According to r2SCAN, a CuPd3Ni4(102) slab [P4/mmm] has an electron work function of 4.6 eV.
At the r2SCAN level, a PbMgNa2(310) slab [Cmcm] shows an electron work function of 3.4 eV.
According to r2SCAN+rVV10, a Sc4As3(110) slab [P4/nmm] has an electron work function of 3.3 eV.
At the r2SCAN level, a Ni3CaBaGe2(100) slab [Pmma] (no spin) shows an electron work function of 3.5 eV.
According to r2SCAN, a CoZr3(001) slab [Cmcm] has an electron work function of 3.0 eV.
According to r2SCAN, the (103) surface of LuCo [I41/amd] has an electron work function of 3.3 eV.
At the PBEsol level, a CoMo(11-2) slab [P21/m] shows an electron work function of 4.7 eV.
At the r2SCAN level, the (310) surface of Mn2Be [I4/mcm] shows an electron work function of 4.4 eV.